When a Br atom (bonded to Zn of the surface; accepting 2 H bonds from S) of reacted HBr (split into Br (on Zn) and H (on S)) on sphalerite-type ZnS(110) with one H$_{2}$S for each top-layer Zn, one third of them dissociated into SH and H (surface concentration Γ = 0.82 nm⁻²) is calculated with r²SCAN ΔSCF on r²SCAN+rVV10 geometries (remark: not checked against measurements; the surface is metastable, as it has a lower form; other products may be lower), the Br 3d5/2 BE shift (reference: Br attached to H in HBr vapor) is -4.09 eV, the ΔBE_initial(Br 3d5/2) vs. Br bonded to H in HBr(g) is -1.36 eV and the screening contribution to the Br 3d5/2 binding energy shift with respect to Br bound to H in gaseous HBr is -2.73 eV. When a Br atom (bonded to Al of the surface) of reacted HBr (split into Br (on Al) and H (on O)) on bare amorphous Al2O3 (coverage 0.90 per nm²) is calculated with HSE06 ΔSCF on r²SCAN+rVV10 geometries (remark: not checked against measurements; one small patch, and a learned potential made the glass; other products may be lower), the Br 3d5/2 BE shift (reference: Br attached to H in HBr vapor) is -2.74 eV. When a Br atom (bonded to Ti, and to 2 Ru of the surface; Br-Ti 2.61 Å, Br-surface Ru 2.60 to 2.75 Å) of intact adsorbed TiBr4 on Ru(0001), with a quarter layer of O in hcp hollows (2×2) (coverage 0.99 per nm²) is calculated with PBEsol ΔSCF on r²SCAN+rVV10 geometries (remark: not checked against measurements; partly dissociated, with a bond stretched by over 18%; at best metastable, as a reacted form is lower; a bond of the surface opens), the ΔBE(Br 3d5/2) vs. Br bonded to Ti in TiBr$_{4}$(g) (adsorbate-free surface work function Φ added) is -1.27 eV.